Simulation summary

## monoclinic BaBi<sub>3</sub> (space group C2/m)
r2SCAN+rVV10 results
plasma energy ħω_p: 2.56 eV
√⟨v_F²⟩: 6.61 ×10⁵ m/s
ρ·λ: 52.5 ×10⁻¹⁶ Ω m²
lowest plasma frequency ω<sub>p</sub>: 1.65 eV
Drude plasma energy (maximum over directions): 3.42 eV
ρ × λ (best axis): 31.9 ×10⁻¹⁶ Ω m²

## triclinic FrS<sub>4</sub>Sb<sub>2</sub> (space group P-1)
r2SCAN results
bandgap (r2SCAN, SOC not included): 1.49 eV

## hexagonal Ga<sub>3</sub>Ni<sub>2</sub>RhTi<sub>3</sub> (space group P-62m)
r2SCAN results
B<sub>0</sub>: 166 GPa

## Ba2Hg3Sn (space group Cm)
r2SCAN results
NN Hg–Hg separation: 2.96 Å
distance between the nearest mercury and tin atoms: 2.99 Å
distance between the nearest barium and mercury atoms: 3.52 Å

## monoclinic LiO<sub>4</sub>RbS (space group P2<sub>1</sub>/c)
HSE06 results
theoretical direct band gap: 7.23 eV
theoretical E<sub>g</sub>^SOC: 7.22 eV

## RaSrCaMoO6 (space group F-43m)
HSE06 results
theoretical E<sub>g</sub>: 3.44 eV

## hexagonal InSrZn (space group P6<sub>3</sub>/mmc)
r2SCAN results
formation energy from the elements: -0.42 eV per atom

## monoclinic AuNaSe<sub>2</sub> (space group P2<sub>1</sub>/c)
HSE06 results
theoretical E<sub>g</sub>: 1.62 eV

## tetragonal Ge<sub>2</sub>LuMn<sub>2</sub> (space group I4/mmm)
r2SCAN results
NN Ge–Ge separation: 2.46 Å
distance between the nearest manganese and germanium atoms: 2.49 Å
distance between the nearest lutetium and germanium atoms: 3.07 Å

## tetragonal Bi<sub>2</sub>Ti<sub>5</sub>Zn (space group I4/mcm)
r2SCAN results
C<sub>11</sub>: 191 GPa
C<sub>12</sub>: 73.4 GPa
C<sub>13</sub>: 52.3 GPa
C<sub>33</sub>: 180 GPa
C<sub>44</sub>: 54.4 GPa
C<sub>66</sub>: 67.9 GPa

## triclinic Cl<sub>8</sub>Ge<sub>2</sub>KSc (space group P-1)
r2SCAN+rVV10 results
average QTAIM atomic volume of K: 21.2 Å^3
average QTAIM atomic volume of Sc: 9.7 Å^3
average QTAIM atomic volume of Ge: 20.6 Å^3
average QTAIM atomic volume of Cl: 30.8 Å^3

## monoclinic CCrV (space group P2<sub>1</sub>/c)
r2SCAN results
V 3d partial density of states at the Fermi level per eV per V atom: 0.56
Cr 3d partial density of states at the Fermi level per eV per Cr atom: 0.59
C 2p partial density of states at the Fermi level per eV per C atom: 0.066